AgGaSiO5 (space group C2/c) / r2SCAN meta-GGA / density: 4.26 g cm⁻³ / decomposition energy ΔE$_d$ (compound minus competing phases): 57 meV atom⁻¹ / atomization energy per atom: 4.86 eV atom⁻¹
Li$_8$Mn$_3$O$_{15}$Ti$_4$ (space group Cmc2$_1$, #36) / r²SCAN+U / density: 3.76 g cm⁻³ / decomposition energy ΔE$_d$ (compound minus competing phases): 45 meV atom⁻¹